| Crystal | Symmetry | Case | Theory | CBM depth below vacuum [eV] |
|---|---|---|---|---|
| lead(IV) oxide (100) surface | #58 | 12.5 Å film | PBEsol | 7.38 |
| Hf2SnSe6 | - | neutral Hf-on-Sn antisite in a sheet, 36-atom cell | HSE06 | 5.40 |